Simulation summary

We ran phonons alone in PBEsol, with the spins held in order, at 300 K on NiPd3 (I4/mmm) and found that its electron MFP for e-ph scattering ℓ_e-ph(300 K) is 41.9 nm and its phonon-limited electrical resistivity at room temperature is 4.69 μΩ-cm.
When Mn3Co8Si5 (Pm-3m) is calculated with phonons alone in PBEsol, with the spins held in order, at 300 K, the electron MFP for e-ph scattering ℓ_e-ph(300 K) is 12.9 nm and the phonon-limited electrical resistivity at room temperature is 16.73 μΩ-cm.